First-principles data

crystal, space group, system, theory, volume per atom [Å3/atom]
Al2CoNi, "P21, no. 4", pressurized to 3 GPa, r²SCAN, 11.7